According to PBEsol, a substitutional Hg impurity at the Ga site in PtGa (No. 198) (1 out of 16) (remark: doubtful: it includes the strain energy of another functional's geometry) has a substitution energy of 1.85 eV.
At the LDA level, a substitutional In impurity at the Sn site in Si3Ge2Sn (No. 156) (1 out of 4) shows a substitution energy of 0.30 eV.
According to PBE+D3(BJ), I substituting for Se in 1T-SnSe2 (P-3m1) (1 in 18) (remark: doubtful) has a substitution energy of -0.28 eV.
At the PBEsol level, a substitutional Nb impurity at the Hf site in C15 HfZn2 (No. 227) (1 out of 8) shows a substitution energy of 0.24 eV.
According to PBEsol, a substitutional Al impurity at the Ni site in Heusler MnNi2Sb (1 out of 16) has a substitution energy of 1.28 eV.
At the optB86b-vdW level, a substitutional Ge impurity at the Ni site in PtNiCuAl3 (No. 160) (1 out of 4) (remark: doubtful: it includes the strain energy of another functional's geometry) shows a substitution energy of -0.66 eV.
At the PBEsol level, C substituting for N in ZrMoN2 (P-6m2) (1 in 18) shows a substitution energy of 0.98 eV.
According to SevenNet-l3i5 (machine-learned potential), a substitutional Y impurity at the Ba site in Ba2NbTiO6 (No. 123) (1 out of 6) has a substitution energy of 0.26 eV.
At the PBEsol level, Zn substituting for Al in GaAlCO (P3m1) (1 in 9) shows a substitution energy of 0.52 eV.
At the LDA level, a substitutional Bi impurity at the S site in HfSSe (No. 156) (+1.5% biaxial strain in the (0001) plane, 1/9 doping) shows a substitution energy of 3.22 eV.
According to PBEsol, V substituting for Ti in HfZrTi2N4 (P-1) (1 in 8) has a substitution energy of 1.60 eV.
At the PET-MAD-S 1.6 (machine-learned potential) level, a substitutional Al impurity at the Ga site in ordered In0.5Ga0.5 (No. 221) (1 out of 16) shows a substitution energy of 0.26 eV.